Calculated properties

According to mTASK, UBi$_2$O$_6$ [P$\bar{3}$m1] (+2% biaxial strain in the (0001) plane) has an electron band mass of 3.51 m_e.
At the HLE17 level, K$_2$TlPO$_4$ [Imm2] (+1.5% biaxial strain in the (001) plane, other dimensions held) shows an electron band mass of 1.07 m_e.
According to SCAN, ZrGeO4 [P21/c] (remark: doubtful: the result may have an error that comes from the set-up or the analysis) has an electron band mass of 0.78 m_e.
At the PBEsol level, Cs$_3$K$_3$H$_4$F$_2$ [C2] (remark: doubtful) shows an electron band mass of 0.81 m_e.
At the r2SCAN level, strontium orthostannate [P2$_1$/c] (+1.6% uniaxial strain along [010], other dimensions held) shows an electron band mass of 0.41 m_e.
According to r2SCAN, Au$_2$CdSiSeTe$_3$ [P1] has an electron band mass of 0.34 m_e.
At the HSE06 level, Cl₆LaLi₂Rb [R3̄, no. 148] shows an electron band mass of 1.93 m_e.
At the mBEEF level, Mg4Sn3GeAs8 [P1] shows an electron band mass of 0.11 m_e.